DFT results

Calculations on Pnma Sb2S3(100) on I-42d CuGaTe2(103) with r2SCAN+rVV10 with HSE06 band edges yield a valence band offset Ev(Sb2S3) − Ev(CuGaTe2) of -1.14 eV and a conduction band offset Ec(Sb2S3) − Ec(CuGaTe2) of -0.55 eV.